Simulation summary

Al2O3/4H-SiC(0001) stack, interstitial H (charge +1; 1.2 Å into the amorphous Al2O3 from the interface at the Si face (0001) of 4H-SiC; nearest its centre are H at 0.0 Å, O at 1.0 Å and Si at 2.3 Å) in a stack by PBEsol on HSE06 geometries (remark: atoms' shifts narrowly missed their lab check; one small model of the interface) => initial-state O 1s XPS shift produced by the defect at a single atomic site 1.0 Å from its center 3.05 eV, initial-state Si 2p XPS shift produced by the defect at a single atomic site 2.3 Å from its center 1.13 eV, initial-state O 1s XPS shift produced by the defect at a single atomic site 2.3 Å from its center 0.43 eV, initial-state Al 2p XPS shift produced by the defect at a single atomic site 2.4 Å from its center 0.83 eV, initial-state O 1s XPS shift produced by the defect at a single atomic site 2.5 Å from its center 0.60 eV, initial-state O 1s XPS shift produced by the defect at a single atomic site 2.7 Å from its center 0.41 eV
SiO2 on the polar faces of 4H-SiC (model 4), regular C-C bond with added 2 F (charge +1; spin moment 1 μB; 0.1 Å into the 4H-SiC from the interface at the Si face (0001) of 4H-SiC; nearest its centre are F at 1.3 Å, C at 1.4 Å and C at 1.7 Å) in a stack by PBEsol on HSE06 geometries (remark: atoms' shifts narrowly missed their lab check; one small model of the interface; the passivant doesn't stay bonded at the defect; a bond of the stack has broken; the named bond stays whole, and another breaks) => initial-state O 1s XPS shift produced by the defect at a single atomic site 2.9 Å from its center 0.47 eV, initial-state O 1s XPS shift produced by the defect at a single atomic site 3.1 Å from its center 0.98 eV, initial-state C 1s XPS shift produced by the defect at a single atomic site 3.3 Å from its center 0.61 eV, initial-state O 1s XPS shift produced by the defect at a single atomic site 3.4 Å from its center 0.20 eV, initial-state Si 2p XPS shift produced by the defect at a single atomic site 3.5 Å from its center 0.55 eV, initial-state O 1s XPS shift produced by the defect at a single atomic site 3.6 Å from its center 0.15 eV
amorphous Al2O3/amorphous InGaZn4O7 heterostructure, O vacancy (charge 0; 0.1 Å into the amorphous Al2O3 from the interface; nearest its centre are Zn at 1.2 Å, Al at 1.9 Å and Al at 2.3 Å) in a stack by PBEsol on HSE06 geometries (remark: atoms' shifts narrowly missed their lab check; one small model of the interface; includes a wider rearrangement of the stack) => defect-induced O 1s XPS binding energy shift in the initial-state approximation for the one atom of the lower-valued of 2 types located 3.2 Å from the center of the defect -0.13 eV, defect-induced initial-state O 1s binding-energy shift for one atom 3.2 Å from the defect center (higher-valued of 2 site types at that distance) 0.31 eV, initial-state Zn 2p XPS shift produced by the defect at a single atomic site 3.3 Å from its center 0.15 eV, initial-state O 1s XPS shift produced by the defect at a single atomic site 3.5 Å from its center -0.83 eV, initial-state O 1s XPS shift produced by the defect at a single atomic site 3.6 Å from its center 0.00 eV
amorphous HfO2 on amorphous In3GaZn2O8, O vacancy with added 2 H (charge +4; at the interface; nearest its centre are O at 1.6 Å, In at 1.7 Å and O at 2.3 Å) in a stack by PBEsol on HSE06 geometries (remark: atoms' shifts narrowly missed their lab check; one small model of the interface; includes a wider rearrangement of the stack; the passivant doesn't stay bonded at the defect) => initial-state O 1s XPS shift produced by the defect at a single atomic site 2.9 Å from its center 0.85 eV, initial-state Zn 2p XPS shift produced by the defect at a single atomic site 2.9 Å from its center 0.71 eV, initial-state Hf 4f XPS shift produced by the defect at a single atomic site 3.0 Å from its center 0.28 eV, initial-state O 1s XPS shift produced by the defect at a single atomic site 3.3 Å from its center 0.67 eV, initial-state In 3d XPS shift produced by the defect at a single atomic site 3.5 Å from its center 0.65 eV, initial-state O 1s XPS shift produced by the defect at a single atomic site 3.6 Å from its center 1.40 eV
amorphous HfO2/amorphous SiO2 heterostructure, O vacancy with added 2 H (charge 0; 0.6 Å into the amorphous HfO2 from the interface; nearest its centre are H at 0.8 Å, H at 1.1 Å and Hf at 1.9 Å) in a stack by PBEsol on HSE06 geometries (remark: atoms' shifts narrowly missed their lab check; one small model of the interface; includes a wider rearrangement of the stack) => defect-induced O 1s XPS binding energy shift in the initial-state approximation for the one atom of the lower-valued of 2 types located 3.0 Å from the center of the defect -0.05 eV, defect-induced initial-state O 1s binding-energy shift for one atom 3.0 Å from the defect center (higher-valued of 2 site types at that distance) 0.10 eV, initial-state O 1s core-level shift (CLS) in binding energy due to the defect for a single atom at 3.1 Å from its centre (3rd highest in value of 3 inequivalent sites there) -0.30 eV, mean defect-induced initial-state ΔE_B(O 1s) over 2 atoms 3.1 Å from the defect's centre (2nd highest of 3 groups there) -0.04 eV, defect-induced O 1s core-level binding energy shift (initial-state approximation, single atom at 3.1 Å from the defect centre, highest-valued of 3 groups there) 0.30 eV, initial-state O 1s XPS shift produced by the defect at a single atomic site 3.3 Å from its center 0.32 eV
TiN(111)/orthorhombic Hf0.5Zr0.5O2/TiN(111) stack with 5.6 additional O atoms per nm², N on O's site (4.0 Å into the orthorhombic Hf0.5Zr0.5O2 from the electrode's outer plane that the polarization points towards; nearest its centre are N at 0.0 Å, Hf at 2.0 Å and Zr at 2.1 Å) in a stack by PBEsol on r2SCAN geometries (remark: atoms' shifts narrowly missed their lab check; one small model of the interface; the oxide has a head-to-head domain wall) => initial-state O 1s XPS shift produced by the defect at a single atomic site 3.4 Å from its center -0.04 eV, initial-state O 1s XPS shift produced by the defect at a single atomic site 3.5 Å from its center -0.13 eV, initial-state O 1s XPS shift produced by the defect at a single atomic site 3.6 Å from its center -0.15 eV
a-Al2O3-coated WSe2 monolayer, O dangling bond (backed by one Al) (charge -1; 1.4 Å into the amorphous Al2O3 from the interface; nearest its centre are O at 0.0 Å, H at 1.6 Å and Al at 1.7 Å) in a stack by PBEsol on HSE06+D3(BJ) geometries (remark: atoms' shifts narrowly missed their lab check; one small model of the interface; includes a wider rearrangement of the stack; a bond of the stack has broken) => defect-induced O 1s XPS binding energy shift in the initial-state approximation for the one atom of the lower-valued of 2 types located 3.0 Å from the center of the defect -0.54 eV, defect-induced initial-state O 1s binding-energy shift for one atom 3.0 Å from the defect center (higher-valued of 2 site types at that distance) -0.05 eV, initial-state Al 2p XPS shift produced by the defect at a single atomic site 3.1 Å from its center -0.25 eV, initial-state O 1s XPS shift produced by the defect at a single atomic site 3.3 Å from its center -0.19 eV, initial-state Al 2p XPS shift produced by the defect at a single atomic site 3.3 Å from its center -0.56 eV, mean initial-state Se 3d core-level shift (CLS) in binding energy due to the defect for 2 atoms at 3.4 Å from its centre -0.17 eV
Si(001)/SiO2/Hf0.5Zr0.5O2 stack, interstitial H (charge -1; 1.8 Å into the amorphous SiO2 from the SiO2/Hf0.5Zr0.5O2 interface nearest the channel's lower face; nearest its centre are H at 0.0 Å, Hf at 1.9 Å and O at 2.6 Å) in a stack by PBEsol on HSE06 geometries (remark: atoms' shifts narrowly missed their lab check; one small model of the interface) => initial-state O 1s XPS shift produced by the defect at a single atomic site 3.2 Å from its center -0.32 eV, initial-state Si 2p XPS shift produced by the defect at a single atomic site 3.3 Å from its center -0.36 eV, mean initial-state O 1s core-level shift (CLS) in binding energy due to the defect for 2 atoms at 3.5 Å from its centre -0.26 eV, initial-state Si 2p XPS shift produced by the defect at a single atomic site 3.5 Å from its center -0.40 eV, initial-state O 1s XPS shift produced by the defect at a single atomic site 3.6 Å from its center -0.42 eV, initial-state Si 2p XPS shift produced by the defect at a single atomic site 3.8 Å from its center -0.40 eV
SiO2 on the polar faces of Al0.25Ga0.75N, N dangling bond (backed by two Al and one Ga) with O in place of the N (charge 0; 1.0 Å into the Al0.25Ga0.75N from the interface at the N face (000-1) of Al0.25Ga0.75N; nearest its centre are O at 0.0 Å, Al at 1.8 Å and Al at 1.8 Å) in a stack by PBEsol on HSE06 geometries (remark: atoms' shifts narrowly missed their lab check; one small model of the interface) => defect-induced initial-state O 1s binding-energy shift for one atom 3.0 Å from the defect center (higher-valued of 2 site types at that distance) -0.04 eV, mean initial-state N 1s core-level shift (CLS) in binding energy due to the defect for 3 atoms at 3.1 Å from its centre 0.02 eV, defect-induced N 1s XPS binding energy shift in the initial-state approximation for the one atom of the lower-valued of 2 types located 3.2 Å from the center of the defect 0.02 eV, defect-induced initial-state N 1s binding-energy shift for one atom 3.2 Å from the defect center (higher-valued of 2 site types at that distance) 0.13 eV, initial-state N 1s XPS shift produced by the defect at a single atomic site 3.3 Å from its center 0.14 eV, initial-state O 1s XPS shift produced by the defect at a single atomic site 3.5 Å from its center -0.03 eV
(110)Si/SiO2 structure, Si dangling bond (backed by three O) with added OH (charge 0; 4.5 Å into the amorphous SiO2 from the interface; nearest its centre are O at 0.5 Å, H at 1.0 Å and Si at 1.3 Å) in a stack by PBEsol on HSE06 geometries (remark: atoms' shifts narrowly missed their lab check; one small model of the interface) => initial-state O 1s XPS shift produced by the defect at a single atomic site 3.7 Å from its center -0.04 eV, defect-induced Si 2p XPS binding energy shift in the initial-state approximation for the one atom of the lower-valued of 2 types located 3.9 Å from the center of the defect -0.08 eV, defect-induced initial-state Si 2p binding-energy shift for one atom 3.9 Å from the defect center (higher-valued of 2 site types at that distance) 0.18 eV, initial-state O 1s XPS shift produced by the defect at a single atomic site 3.9 Å from its center 0.09 eV, initial-state Si 2p XPS shift produced by the defect at a single atomic site 4.0 Å from its center -0.06 eV, initial-state O 1s XPS shift produced by the defect at a single atomic site 4.0 Å from its center -0.08 eV
orthorhombic Hf0.5Zr0.5O2(100)/amorphous SiO2 stack, O vacancy (charge +2; 4.5 Å into the orthorhombic Hf0.5Zr0.5O2 from the interface; nearest its centre are Zr at 2.2 Å, O at 2.3 Å and Hf at 2.4 Å) in a stack by PBEsol on HSE06 geometries (remark: atoms' shifts narrowly missed their lab check; one small model of the interface; the alloy is an ordered stand-in; includes a wider rearrangement of the stack) => initial-state O 1s XPS shift produced by the defect at a single atomic site 2.6 Å from its center 0.41 eV, mean defect-induced chemical shift of the oxygen 1s binding energy (initial state, 2 atoms, lower-valued of 2 environments at 2.7 Å from the defect centre) 0.33 eV, defect-induced initial-state O 1s binding-energy shift for one atom 2.7 Å from the defect center (higher-valued of 2 site types at that distance) 0.57 eV, initial-state O 1s XPS shift produced by the defect at a single atomic site 2.8 Å from its center 0.28 eV, initial-state O 1s XPS shift produced by the defect at a single atomic site 3.2 Å from its center 0.39 eV, initial-state O 1s XPS shift produced by the defect at a single atomic site 3.3 Å from its center 0.38 eV
amorphous HfO2 on amorphous InGaZnO4, interstitial O (charge 0; 0.5 Å into the amorphous HfO2 from the interface; nearest its centre are O at 0.0 Å, O at 1.5 Å and Hf at 2.1 Å) in a stack by PBEsol on HSE06 geometries (remark: atoms' shifts narrowly missed their lab check; one small model of the interface) => defect-induced O 1s XPS binding energy shift in the initial-state approximation for the one atom of the lower-valued of 2 types located 3.4 Å from the center of the defect -0.11 eV, defect-induced initial-state O 1s binding-energy shift for one atom 3.4 Å from the defect center (higher-valued of 2 site types at that distance) 0.00 eV, initial-state Ga 2p XPS shift produced by the defect at a single atomic site 3.5 Å from its center -0.02 eV, initial-state O 1s XPS shift produced by the defect at a single atomic site 3.7 Å from its center 0.01 eV
amorphous HfO2/amorphous In2O3 heterostructure, O vacancy (charge +2; at the interface; nearest its centre are O at 1.9 Å, O at 2.0 Å and O at 2.3 Å) in a stack by PBEsol on HSE06 geometries (remark: atoms' shifts narrowly missed their lab check; one small model of the interface; includes a wider rearrangement of the stack) => initial-state O 1s XPS shift produced by the defect at a single atomic site 1.9 Å from its center 0.90 eV, initial-state O 1s XPS shift produced by the defect at a single atomic site 2.0 Å from its center 0.49 eV, initial-state O 1s XPS shift produced by the defect at a single atomic site 2.3 Å from its center 0.66 eV, initial-state Hf 4f XPS shift produced by the defect at a single atomic site 2.3 Å from its center 0.39 eV, initial-state Hf 4f XPS shift produced by the defect at a single atomic site 2.4 Å from its center 0.42 eV, initial-state Hf 4f XPS shift produced by the defect at a single atomic site 2.5 Å from its center -0.08 eV
a-HfO2-coated MoS2 monolayer, O dangling bond (backed by three Hf) (charge -1; 2.0 Å into the amorphous HfO2 from the interface; nearest its centre are O at 0.0 Å, Hf at 2.2 Å and Hf at 2.2 Å) in a stack by PBEsol on HSE06+D3(BJ) geometries (remark: atoms' shifts narrowly missed their lab check; one small model of the interface) => initial-state O 1s XPS shift produced by the defect at a single atomic site 0.0 Å from its center -1.52 eV, mean initial-state Hf 4f core-level shift (CLS) in binding energy due to the defect for 2 atoms at 2.2 Å from its centre -0.24 eV, initial-state Hf 4f XPS shift produced by the defect at a single atomic site 2.3 Å from its center -0.18 eV, initial-state O 1s XPS shift produced by the defect at a single atomic site 2.6 Å from its center -0.14 eV, initial-state O 1s XPS shift produced by the defect at a single atomic site 2.8 Å from its center -0.21 eV, initial-state O 1s XPS shift produced by the defect at a single atomic site 2.9 Å from its center -0.27 eV
amorphous HfO2 on amorphous InGaZn4O7, O vacancy (charge +2; 2.0 Å into the amorphous InGaZn4O7 from the interface; nearest its centre are O at 0.8 Å, Ga at 1.8 Å and Zn at 2.1 Å) in a stack by PBEsol on HSE06 geometries (remark: atoms' shifts narrowly missed their lab check; one small model of the interface; includes a wider rearrangement of the stack; atoms move off their sites) => initial-state O 1s XPS shift produced by the defect at a single atomic site 0.8 Å from its center 0.09 eV, initial-state Ga 2p XPS shift produced by the defect at a single atomic site 1.8 Å from its center 0.89 eV, initial-state Zn 2p XPS shift produced by the defect at a single atomic site 2.1 Å from its center 0.24 eV, initial-state Zn 2p XPS shift produced by the defect at a single atomic site 2.5 Å from its center -0.44 eV, initial-state O 1s XPS shift produced by the defect at a single atomic site 2.7 Å from its center 0.58 eV, initial-state Zn 2p XPS shift produced by the defect at a single atomic site 2.7 Å from its center 0.41 eV
a-HfO2-coated WS2 monolayer, O vacancy (charge 0; 5.2 Å into the amorphous HfO2 from the interface; nearest its centre are Hf at 2.0 Å, Hf at 2.1 Å and Hf at 2.2 Å) in a stack by PBEsol on HSE06+D3(BJ) geometries (remark: atoms' shifts narrowly missed their lab check; one small model of the interface) => initial-state O 1s XPS shift produced by the defect at a single atomic site 3.4 Å from its center 0.00 eV, initial-state O 1s XPS shift produced by the defect at a single atomic site 3.6 Å from its center -0.04 eV, initial-state O 1s XPS shift produced by the defect at a single atomic site 3.7 Å from its center -0.04 eV, initial-state Hf 4f XPS shift produced by the defect at a single atomic site 3.7 Å from its center 0.02 eV
HfO2/SiO2 on Si0.75Ge0.25(001) strained to Si, Si dangling bond (backed by two Ge and one Si) with added OH (charge 0; 0.3 Å into the amorphous SiO2 from the Si0.75Ge0.25/SiO2 interface at the channel's lower face; nearest its centre are O at 0.5 Å, H at 1.0 Å and Si at 1.3 Å) in a stack by PBEsol on HSE06 geometries (remark: atoms' shifts narrowly missed their lab check; one small model of the interface; the alloy is an ordered stand-in) => initial-state O 1s XPS shift produced by the defect at a single atomic site 3.8 Å from its center 0.16 eV, initial-state Si 2p XPS shift produced by the defect at a single atomic site 3.8 Å from its center 0.00 eV, initial-state O 1s XPS shift produced by the defect at a single atomic site 4.0 Å from its center 0.01 eV, initial-state Si 2p XPS shift produced by the defect at a single atomic site 4.3 Å from its center 0.08 eV, initial-state O 1s XPS shift produced by the defect at a single atomic site 4.3 Å from its center 0.02 eV, initial-state Si 2p XPS shift produced by the defect at a single atomic site 4.5 Å from its center 0.04 eV
slab of orthorhombic Hf0.5Zr0.5O2 between the (001) faces of two tungsten electrodes, with a further 6.0 O atoms per square nanometre, O vacancy (1.4 Å outside the electrode's outer plane that the polarization points away from; nearest its centre are O at 0.1 Å, W at 2.1 Å and Hf at 2.1 Å) in a stack by PBEsol on r2SCAN geometries (remark: atoms' shifts narrowly missed their lab check; one small model of the interface; the stack has a lower, rebuilt form; atoms move off their sites; the defect has rebonded away from its first site) => initial-state O 1s XPS shift produced by the defect at a single atomic site 3.1 Å from its center 0.25 eV, initial-state O 1s XPS shift produced by the defect at a single atomic site 3.3 Å from its center 0.05 eV, mean initial-state W 4f core-level shift (CLS) in binding energy due to the defect for 2 atoms at 3.4 Å from its centre 0.06 eV, defect-induced Hf 4f XPS binding energy shift in the initial-state approximation for the one atom of the lower-valued of 2 types located 3.5 Å from the center of the defect 0.05 eV, defect-induced initial-state Hf 4f binding-energy shift for one atom 3.5 Å from the defect center (higher-valued of 2 site types at that distance) 0.11 eV, mean defect-induced chemical shift of the oxygen 1s binding energy (initial state, 2 atoms, lower-valued of 2 environments at 3.5 Å from the defect centre) 0.00 eV
amorphous La2O3/amorphous HfO2 heterostructure, O vacancy (charge +1; spin moment 1 μB; 3.5 Å into the amorphous La2O3 from the interface; nearest its centre are O at 2.4 Å, La at 2.5 Å and La at 2.5 Å) in a stack by PBEsol on HSE06 geometries (remark: atoms' shifts narrowly missed their lab check; one small model of the interface) => initial-state O 1s XPS shift produced by the defect at a single atomic site 2.4 Å from its center 0.18 eV, defect-induced La 3d XPS binding energy shift in the initial-state approximation for the one atom of the lower-valued of 2 types located 2.5 Å from the center of the defect 0.14 eV, defect-induced initial-state La 3d binding-energy shift for one atom 2.5 Å from the defect center (higher-valued of 2 site types at that distance) 0.26 eV, initial-state La 3d XPS shift produced by the defect at a single atomic site 2.7 Å from its center 0.19 eV, initial-state O 1s XPS shift produced by the defect at a single atomic site 2.7 Å from its center 0.13 eV, initial-state La 3d XPS shift produced by the defect at a single atomic site 2.8 Å from its center 0.06 eV
a-SiO2 on a-InGaZnO4 (model 2), O vacancy with added 2 H (charge +4; 0.2 Å into the amorphous SiO2 from the interface; nearest its centre are H at 0.9 Å, O at 1.7 Å and O at 1.8 Å) in a stack by PBEsol on HSE06 geometries (remark: atoms' shifts narrowly missed their lab check; one small model of the interface; atoms move off their sites; the passivant doesn't stay bonded at the defect) => initial-state O 1s XPS shift produced by the defect at a single atomic site 1.7 Å from its center 1.83 eV, initial-state O 1s XPS shift produced by the defect at a single atomic site 1.8 Å from its center 2.27 eV, initial-state Si 2p XPS shift produced by the defect at a single atomic site 2.6 Å from its center 1.32 eV, initial-state O 1s XPS shift produced by the defect at a single atomic site 2.6 Å from its center 1.18 eV, initial-state O 1s XPS shift produced by the defect at a single atomic site 2.9 Å from its center 2.57 eV, initial-state In 3d XPS shift produced by the defect at a single atomic site 3.0 Å from its center 1.75 eV
Si(110)/SiO2/HfO2 stack, interstitial H (charge -1; 0.6 Å into the amorphous SiO2 from the SiO2/HfO2 interface nearest the channel's lower face; nearest its centre are H at 0.0 Å, Hf at 2.0 Å and O at 2.2 Å) in a stack by PBEsol on HSE06 geometries (remark: atoms' shifts narrowly missed their lab check; one small model of the interface) => initial-state O 1s XPS shift produced by the defect at a single atomic site 2.8 Å from its center -0.55 eV, initial-state O 1s XPS shift produced by the defect at a single atomic site 2.9 Å from its center -0.48 eV, mean initial-state O 1s core-level shift (CLS) in binding energy due to the defect for 2 atoms at 3.1 Å from its centre -0.27 eV, defect-induced O 1s XPS binding energy shift in the initial-state approximation for the one atom of the lower-valued of 2 types located 3.2 Å from the center of the defect -0.37 eV, defect-induced initial-state O 1s binding-energy shift for one atom 3.2 Å from the defect center (higher-valued of 2 site types at that distance) -0.27 eV, initial-state Si 2p XPS shift produced by the defect at a single atomic site 3.4 Å from its center -0.40 eV
β-phase Ga2O3(-201) with an amorphous Al2O3 overlayer, O vacancy (charge 0; 6.0 Å into the β-Ga2O3 from the interface; nearest its centre are Ga at 1.5 Å, Ga at 2.0 Å and Ga at 2.1 Å) in a stack by PBEsol on HSE06 geometries (remark: atoms' shifts narrowly missed their lab check; one small model of the interface; the glass has partly ordered) => mean defect-induced initial-state ΔE_B(O 1s) over 2 atoms 2.9 Å from the defect's centre (3rd highest of 3 groups there) -0.28 eV, mean defect-induced initial-state ΔE_B(O 1s) over 3 atoms 2.9 Å from the defect's centre (2nd highest of 3 groups there) 0.15 eV, defect-induced O 1s core-level binding energy shift (initial-state approximation, single atom at 2.9 Å from the defect centre, highest-valued of 3 groups there) 0.19 eV, defect-induced O 1s XPS binding energy shift in the initial-state approximation for the one atom of the lower-valued of 2 types located 3.1 Å from the center of the defect -0.34 eV, mean initial-state O 1s core-electron binding energy shift (ΔCEBE) induced by the defect on 2 atoms lying 3.1 Å from its centre, the higher in value of 2 classes at that radius 0.12 eV, initial-state Ga 2p XPS shift produced by the defect at a single atomic site 3.4 Å from its center 0.11 eV